With DFT-HSE06, we obtain for CdZrN2 (space group I41/amd, no. 141) (+1.5% uniaxial strain along [001]) a theoretical electronic band gap of 1.46 eV.
With revTPSS, we obtain for Co4In3Sn2Sb (space group P3m1, no. 156) a theoretical electronic band gap of 0.00 eV.
Calculations on C4H12Br4FeP (space group F-43m, no. 216) (at 1.5 GPa) with DFT (LDA) yield a theoretical electronic band gap of 0.78 eV.
Calculations on Ag2HgSiSe2Te2 (space group Pm, no. 6) (-3.6% uniaxial strain along [001]) with M06-SX yield a theoretical electronic band gap of 0.68 eV.
With PBEsol+SOC, we obtain for Lu2TeS (space group R-3m, no. 166) a theoretical electronic band gap of 0.00 eV.
Calculations on NaLaZr2O6 (space group P4/mmm, no. 123) with DFT-HSE06 yield a theoretical electronic band gap of 4.67 eV.
With r2SCAN0, we obtain for Ga4AlB3As8 (space group Pmm2) a theoretical electronic band gap of 1.85 eV.
With DFT-HSE06, we obtain for AgSnTlS3 (space group Cmcm) (+1.6% biaxial strain in the (001) plane) a theoretical electronic band gap of 0.99 eV.
Calculations on C3H6O (space group P21/c) with HSE06+D3(BJ) yield a theoretical electronic band gap of 5.31 eV.
Calculations on Hf4TiSSe9 (space group P3m1, no. 156) with PBEsol+DMFT yield a theoretical electronic band gap of 0.32 eV.
Calculations on tungsten digermanide (WGe2) (space group I4/mmm, no. 139) (+1.2% biaxial strain in the (001) plane) with LAK yield a theoretical electronic band gap of 0.00 eV.
Calculations on GaIn3As2Sb2 (space group Pm, no. 6) with OFR2 yield a theoretical electronic band gap of 0.00 eV.
Calculations on SnPtO4 (space group I41md, no. 109) with B3PW91 yield a theoretical electronic band gap of 2.87 eV.
Calculations on InGaMgO4 (space group R3m, no. 160) with DFT (LDA) yield a theoretical electronic band gap of 2.00 eV.
Calculations on Pt4MgGa5 (space group Cm, no. 8) (+1% uniaxial strain along [001]) with HSEsol yield a theoretical electronic band gap of 0.00 eV.
With WC, we obtain for In2Al3As4Sb (space group Imm2) (on the lattice of Ga2Al3As4Sb) a theoretical electronic band gap of 0.88 eV.
With AM05, we obtain for Ba2SrI6 (space group P-62m, no. 189) a theoretical electronic band gap of 2.87 eV.
With DFT (LDA), we obtain for Ti8CdCu3 (space group C2/m, no. 12) (+2.4% uniaxial strain along [001]) a theoretical electronic band gap of 0.00 eV.
Calculations on Cr4Al11 (space group P-1) with SOGGA yield a theoretical electronic band gap of 0.00 eV.
With DFT-HSE06, we obtain for palmierite-type Ba3Nb2O8 a theoretical electronic band gap of 6.16 eV.
With DFT-HSE06, we obtain for SnGe3Se2Te2 (space group R3m, no. 160) a theoretical electronic band gap of 0.68 eV.
Calculations on In2Ga2PSb3 (space group R-3m) with DFT-HSE06 yield a theoretical electronic band gap of 0.00 eV.
Calculations on Fr3KBr4 (space group Cmmm, no. 65) (+3% uniaxial strain along [010], other dimensions held) with DD-r2SCANH yield a theoretical electronic band gap of 6.66 eV.
With DFT-HSE06, we obtain for Cd3AsCl2Br (space group Pm, no. 6) a theoretical electronic band gap of 1.64 eV.
Calculations on PbFCl-type bismuthyl bromide with M05 yield a theoretical electronic band gap of 4.19 eV. In the lab, BiOBr (P4/nmm) shows a band gap of 2.7 eV (matlockite, approximate value).
Calculations on Ti4FeCo3 (space group P4/mmm, no. 123) with BEEF-vdW yield a theoretical electronic band gap of 0.00 eV.
With DFT-HSE06, we obtain for SnGe12Si (space group R3m, no. 160) (at 6 GPa) a theoretical electronic band gap of 0.45 eV.
Calculations on HfWO5 (space group Cm, no. 8) with HSEsol yield a theoretical electronic band gap of 2.11 eV.
With HSE06+D3, we obtain for Sb2Se2Te (space group R3m) a theoretical electronic band gap of 0.65 eV.
With DFT (LDA), we obtain for Ag3CuBr8 (space group R-3m, no. 166) (at 1 GPa) a theoretical electronic band gap of 0.00 eV.
Calculations on FeNi2Ga (space group P4/mmm, no. 123) with mTASK yield a theoretical electronic band gap of 0.00 eV.
Calculations on C14H4S12 (space group P-1, no. 2) (+2% uniaxial strain along [010]) with HSE06+D3 yield a theoretical electronic band gap of 2.14 eV.